Computed values

HSE gives the (110) surface of MgRuCoGe (F-43m) (18.8 Å film) a DOS near E_F (about ±0.2 eV) of 0.342 states/eV per atom.

r²SCAN+SOC gives the (0 0 1) facet of tantalum tungsten carbide Ta4WC5 (I4/mmm, No. 139) (t_film = 11.0 Å) a DOS near E_F (about ±0.2 eV) of 0.330 states/eV per atom.

HSE gives the (1 1 0) facet of Y2PdGa intermetallic (Fm-3m, No. 225) (t_film = 7.4 Å) a DOS near E_F (about ±0.2 eV) of 0.534 states/eV per atom.

GGA-PBEsol predicts that Sr4Cu2Al3 intermetallic (C2/m, No. 12) has a DOS near E_F (about ±0.2 eV) of 0.672 states/eV per atom, a Hill shear modulus of 17.81 GPa, a Young's modulus (Voigt–Reuss–Hill average) of 44.95 GPa, a Poisson's ratio (Hill) of 0.262, a polycrystalline longitudinal sound velocity of 3.818 km/s and a polycrystalline shear wave velocity of 2.169 km/s.

HSE predicts that Zr4MnRh3 intermetallic (P4/mmm, No. 123) has a DOS near E_F (about ±0.2 eV) of 0.455 states/eV per atom.

HSE12s predicts that TiCoAgAl intermetallic (P4mm, No. 99) has a DOS near E_F (about ±0.2 eV) of 0.625 states/eV per atom and a mean carrier speed at the Fermi energy of 3.428 10⁵ m/s.

r²SCAN predicts that the (1 0 0) facet of magnesium zirconium arsenide MgZr2As2 (P4/mbm, No. 127) (t_film = 14.6 Å) has a DOS near E_F (about ±0.2 eV) of 0.756 states/eV per atom.

DFT-LDA gives a Sc2SiSe(0 0 1) slab (Cmcm, No. 63) (t_film = 5.6 Å) a DOS near E_F (about ±0.2 eV) of 0.707 states/eV per atom.

HSE gives a (11-20) film of CaNbB4 (about 8 Å thick, with Sr for the outermost Ca) a DOS near E_F (about ±0.2 eV) of 0.310 states/eV per atom.

vdW-DF2 predicts that the (110) surface of La5Ag3 (P4/mmm) (8.0 Å film) has a DOS near E_F (about ±0.2 eV) of 1.171 states/eV per atom.

optB88-vdW gives the (1 0 1) facet of SrRuGa intermetallic (P4/nmm, No. 129) (t_film = 7.5 Å) (remark: doubtful) a DOS near E_F (about ±0.2 eV) of 0.487 states/eV per atom.

GGA-PBEsol gives the (001) surface of Ca3RhSn3 (C2/m) (14.2 Å film) a DOS near E_F (about ±0.2 eV) of 0.562 states/eV per atom.

rVV10 predicts that a film, in (001) orientation, of Ta4Mo intermetallic (approx. thickness: 8 Å, orientation: {100} (parent cubic basis)) has a DOS near E_F (about ±0.2 eV) of 1.182 states/eV per atom.

r²SCAN+SOC gives the (0 0 1) facet of titanium niobium carbide TiNb4C4 (I4/m, No. 87) (t_film = 4.4 Å) a DOS near E_F (about ±0.2 eV) of 0.459 states/eV per atom.

vdW-DF2 predicts that the (110) surface of TiNb (I4/mmm) (11.4 Å film) has a DOS near E_F (about ±0.2 eV) of 1.530 states/eV per atom.

r²SCAN+rVV10 gives Ta6CrRu intermetallic (I4/mmm, No. 139) a DOS near E_F (about ±0.2 eV) of 0.603 states/eV per atom.

r²SCAN gives the (1 0 0) facet of titanium germanide Ti5Ge (Cmmm, No. 65) (t_film = 5.8 Å) a DOS near E_F (about ±0.2 eV) of 1.118 states/eV per atom.

SOGGA gives a (100) film of ScMnSi (about 8 Å thick (on the ordered crystal's own axes), with Cr for the outermost Mn) a DOS near E_F (about ±0.2 eV) of 0.856 states/eV per atom, a near-E_F spin polarization of 7.43 % and a largest on-site spin moment of 2.486 Bohr magnetons.

DFT-LDA gives the (110) surface of MgYAu2 (P4/mmm) (7.2 Å film) a DOS near E_F (about ±0.2 eV) of 0.578 states/eV per atom.

r²SCAN+rVV10 predicts that the (001) surface of Pt3AgCu8 (C2/m) (6.4 Å film) (remark: doubtful) has a DOS near E_F (about ±0.2 eV) of 0.334 states/eV per atom.

GGA-PBEsol gives a Zr3GeO(1 1 0) slab (Cmcm, No. 63) (t_film = 13.4 Å) a DOS near E_F (about ±0.2 eV) of 0.664 states/eV per atom.

r²SCAN predicts that a V4AuC2S(11-20) slab (P-6m2, No. 187) (t_film = 6.0 Å) has a DOS near E_F (about ±0.2 eV) of 0.756 states/eV per atom.

HSE gives the (11-20) facet of BaMg2Ag2Ga2 intermetallic (R-3m, No. 166) (t_film = 11.3 Å) (remark: doubtful) a DOS near E_F (about ±0.2 eV) of 0.453 states/eV per atom.

HSE03 predicts that Y4CuZn2Ga intermetallic (R-3m, No. 166) has a DOS near E_F (about ±0.2 eV) of 0.711 states/eV per atom.

r²SCAN+SOC gives the (1 0 0) facet of lanthanum copper aluminum silicide LaCuAlSi2 (I-4m2, No. 119) (t_film = 4.1 Å) (remark: doubtful) a DOS near E_F (about ±0.2 eV) of 0.685 states/eV per atom.

GGA-PBEsol predicts that the (1 1 0) facet of Fe6PtPdNi2 intermetallic (P4mm, No. 99) (t_film = 7.5 Å) has a DOS near E_F (about ±0.2 eV) of 0.972 states/eV per atom, a near-E_F spin polarization of -52.47 % and a largest on-site spin moment of 3.037 Bohr magnetons.

r²SCAN+SOC gives the (1 0 0) facet of zirconium ruthenium silicide ZrRu2Si2 (I4/mmm, No. 139) (t_film = 4.1 Å) a DOS near E_F (about ±0.2 eV) of 0.981 states/eV per atom.

r²SCAN predicts that a ScCoBN(1 0 0) slab (P4/nmm, No. 129) (t_film = 9.9 Å) has a DOS near E_F (about ±0.2 eV) of 0.382 states/eV per atom.

HISS gives Ti5Ni3 intermetallic (P4/mmm, No. 123) a DOS near E_F (about ±0.2 eV) of 0.603 states/eV per atom.

r²SCAN gives the (110) surface of VCrFeSi (F-43m) (6.0 Å film) (remark: doubtful) a DOS near E_F (about ±0.2 eV) of 0.421 states/eV per atom, a near-E_F spin polarization of -15.29 % and a largest on-site spin moment of 3.303 Bohr magnetons.

GGA-PBEsol predicts that the (11-20) facet of gold antimonide AuSb (R-3m, No. 166) (t_film = 8.2 Å) has a DOS near E_F (about ±0.2 eV) of 0.369 states/eV per atom.

GGA-PBEsol gives a film, in (001) orientation, of CaZnSn intermetallic (thickness ≈ 8 Å, indices referred to the ordered cell, La substituted for the outermost Ca) a DOS near E_F (about ±0.2 eV) of 0.310 states/eV per atom.